First-principles data

Task: estimate the DD-PBE0 on HSE06 geometries result for the vacancy-vacancy pair (V_O–V_O) in hexagonal lanthanum oxide (space group P-3m1) (charge +1, spin 1/2, on the O site with 6 La at a mean 2.73 Å and the O site with 4 La at a mean 2.39 Å, about Cs symmetry, nucleus: La with 6 O at 2.35 to 2.71 Å, with the most spin) (remark: hardly checked against measurements for such a metal; the orbital term is left out, and may be large; the isotropic part lacks core polarization).
Answer: isotropic ¹³⁹La hyperfine coupling a 216 MHz and axial ¹³⁹La hyperfine coupling b (A∥ = a + 2b) 24.2 MHz